DFT results

formula & symmetry & case & method & remark & surface energy relative to the bulk and H2 molecules [J/m²] \\
\hline
tetragonal Ge$_2$Si$_3$Sn & I-4m2, no. 119 & (100) surface plane, film thickness: 4.0 Å, termination: H & DFT-PBEsol & - & 0.245 \\
monoclinic GeSi$_2$Sn$_2$ & C2/m, no. 12 & (110) surface plane, film thickness: 8.2 Å, termination: H & DFT-PBEsol & - & 0.333 \\
monoclinic Ge$_5$Si & C2/m, no. 12 & (100) surface plane, film thickness: 11.9 Å, termination: H & DFT (LDA) & doubtful: it includes the strain energy of another functional's geometry & 0.281 \\
SnGe3 & C2 & (100) surface, 16.7 Å film, hydrogen-capped & DFT-PBEsol & - & 0.373 \\
tetragonal germanium & P4$_3$2$_1$2, no. 96 & (100) surface plane, film thickness: 11.9 Å, termination: H & DFT-r2SCAN & - & 0.399 \\
orthorhombic Ge$_5$Sn & Cmc2$_1$, no. 36 & (110) surface plane, film thickness: 12.3 Å, termination: H & DFT (LDA) & doubtful: it includes the strain energy of another functional's geometry & 0.362 \\
rhombohedral GeSi$_5$ & R32, no. 155 & (0001) surface plane, film thickness: 12.7 Å, termination: H & DFT-r2SCAN & - & 0.166 \\
monoclinic Ge$_4$SiSn & Cm, no. 8 & (010) surface plane, film thickness: 6.1 Å, termination: H & DFT-r2SCAN & - & 0.298 \\
tetragonal Ge$_3$Si & I-42d, no. 122 & (110) surface plane, film thickness: 7.9 Å, termination: H & DFT-r2SCAN & - & 0.291 \\
SnGe2 & I41/amd & (001) surface, 9.0 Å film, hydrogen-capped & DFT-PBEsol & - & 0.458 \\
orthorhombic Ge$_2$SiSn & Pmc2$_1$, no. 26 & (010) surface plane, film thickness: 21.3 Å, termination: H & PET-MAD-S 1.6 (machine-learned potential) & - & 0.473 \\
monoclinic Ge$_2$Si & P2/m, no. 10 & (001) surface plane, film thickness: 9.7 Å, termination: H & vdW-DF3-opt2 & doubtful: it includes the strain energy of another functional's geometry & 0.397 \\
GeSi3 & Pmmn & (001) surface, 16.4 Å film, hydrogen-capped & DFT-HSE06 & doubtful: the cell's symmetry or starting geometry may have kept it from a lower structure & 0.572 \\
monoclinic Ge$_3$Si$_2$Sn & C2/m, no. 12 & (100) surface plane, film thickness: 17.2 Å, termination: H & DFT-r2SCAN & - & 0.507 \\
monoclinic silicon & P2$_1$/m, no. 11 & (001) surface plane, film thickness: 15.7 Å, termination: H & DFT-r2SCAN & - & 0.150 \\
hexagonal GeSn & P6$_3$mc, no. 186 & (10-10) surface plane, film thickness: 3.7 Å, termination: H & MACE-MPA-0 (machine-learned potential) & - & 0.300 \\